Hf₂Ni₃Si₄ (P3̄m1) by MACE-MPA-0 (machine-learned potential) -> shear modulus (Hill average) 42.20 GPa, Young's modulus (Hill average) 115.1 GPa, elastic constant C11 190.9 GPa, elastic constant C12 92.27 GPa, elastic constant C13 121.8 GPa, elastic constant C33 228.1 GPa
ScNi2Zn (P4/mmm), on the lattice of TiNi2Zn by PET-OMat-S (machine-learned potential) -> shear modulus (Hill average) 52.36 GPa, Young's modulus (Hill average) 142.8 GPa, elastic constant C11 196.7 GPa, elastic constant C12 169.3 GPa, elastic constant C13 152.2 GPa, elastic constant C33 232.8 GPa